Computed values

According to DFT-PBEsol, tetragonal GaCrBr2F (P4/mmm) ((100)-layered antiferromagnetic order) has a net spin moment of 0.00 μ_B/atom.
At the DFT-r2SCAN level, tetragonal ZnCdS2 (P4/mmm) (with the lattice vectors of CdZnSe2) shows a DOS near EF (about ±0.2 eV) of 0.198 states/eV per atom and a mean carrier speed at the Fermi energy of 2.433 10⁵ m/s.